DFT results

Calculations on a (100)-oriented surface of ordered Al0.75In0.25 (I4/mmm, No. 139) (4.2 Å thick) with DFT (PBEsol) yield a density of states within about 0.2 eV of the Fermi level of 0.541 states/eV per atom. With PET-OMat-S+D3(BJ) (machine-learned potential), we obtain for a (110)-oriented surface of H4K4NiPt (P4/mmm, No. 123) (11.4 Å thick) a surface energy of 0.35 J/m². Calculations on Zn_Ga (site 1 of 3) in Ga3Sn (Cm, No. 8) (1 of 24 replaced) with DFT (PBEsol) yield a density of states within about 0.4 eV of the Fermi level of 0.293 states/eV per atom. With DFT (PBE), we obtain for Fe5Ni2 (C2/m, No. 12) a computed band gap of 0.00 eV. With LAK, we obtain for a neutral Al vacancy (site 1 of 3) in GaAl3O6 (Cm) (30-atom cell) a net spin moment of the cell of 3 μB and a largest spin moment on one atom of 0.730 μB. With DFT (PBE), we obtain for the (001) surface of AuInSn (C2/m) (5.8 Å film) a mean distance to the nearest neighbour of 2.879 Å, a distance between the film's outermost nuclei of 3.191 Å and a shortest distance between two atoms of 2.836 Å. With DFT (PBE), we obtain for a (11-20)-oriented surface of aluminum(III) oxide (R-3, No. 148) (7.3 Å thick) an electron affinity of 3.73 eV. As measured, Al2O3 (amorphous) has an electron affinity of 3 eV. With DFT (PBE), we obtain for Rb2NaFeF6 (Fm-3m) a largest spin moment on one atom of 4.152 μB. With r2SCAN meta-GGA, we obtain for the (11-20) surface of TaPbSe2 (P-6m2) (5.2 Å film) (remark: doubtful: it includes the strain energy of another functional's geometry) a surface energy of 0.84 J/m². Calculations on the (11-20) surface of InBNSb (R3m) (7.2 Å film) with DFT-LDA yield a work function of 4.59 eV. Calculations on an atomically thin sheet of CuH2O5S (P-1, No. 2) (2 monolayers) with SevenNet-l3i5+D3(BJ) (machine-learned potential) yield a cleavage energy of 0.85 J/m². With r2SCAN meta-GGA, we obtain for the (010) surface of W2Mo (Cmmm) (4.8 Å film) a work function of 4.01 eV. Calculations on a (110)-oriented surface of PtSc2Zn (Fm-3m, No. 225) (4.6 Å thick) with DFT (PBEsol) yield a surface energy of 1.33 J/m². Calculations on a (010)-oriented surface of Ga2Li2SSe3 (Cm, No. 8) (9.8 Å thick) with DFT (PBEsol) yield an ionization energy of 5.46 eV. With DFT (PBEsol), we obtain for a neutral Al-on-Ga antisite in GaAlP2 (R3m) (28-atom cell, from the pure elements) a formation energy of -0.34 eV. Calculations on an atomically thin sheet of diantimony trisulfide (C2/m, No. 12) (1L) with PBE+D3(BJ) yield a formation energy of -0.29 eV per atom. With DFT (PBEsol), we obtain for GaAlSbAs (I212121) (remark: doubtful) a mean electronic relative permittivity of 14.52. With DFT (PBEsol), we obtain for a (11-20)-oriented surface of NNaSn (P6_3mc, No. 186) (10.0 Å thick) a mean distance to the nearest neighbour of 2.192 Å, a distance between the film's outermost nuclei of 9.444 Å and a shortest distance between two atoms of 2.008 Å. With DFT (PBEsol), we obtain for a (100)-oriented surface of Al5V2 (P4/mbm, No. 127) (4.5 Å thick) a density of states within about 0.2 eV of the Fermi level of 1.406 states/eV per atom. With rev-vdW-DF2, we obtain for Sb_Se (site 3 of 3) in Ge3SSe3Sn (Pm, No. 6) (dopant: Sb, 16.7%) a computed gap between filled and empty levels of 0.000 eV. Calculations on an atomically thin sheet of PtS2Se2Sn (Pm, No. 6) (1L) with DFT (PBE) yield a computed band gap of 0.94 eV. Calculations on AlInN5Sc3 (Cm, No. 8) with DFT (PBEsol) yield a formation energy of -1.41 eV per atom. Calculations on ordered Zr0.5Ti0.5N (P-6m2, No. 187) with rev-vdW-DF2 yield a density of states within about 0.4 eV of the Fermi level of 0.315 states/eV per atom. With r2SCAN meta-GGA, we obtain for O_N (next to 1 In, 3 Sc and 2 Y) in InN4Sc2Y (P2/m, No. 10) (dopant: O, 25%) a lattice constant a of 5.701 Å, a lattice constant b of 3.262 Å, a lattice constant c of 5.764 Å, a mean distance from the doped site to its 6 nearest neighbours of 2.362 Å and a change in volume per atom of -0.655 %.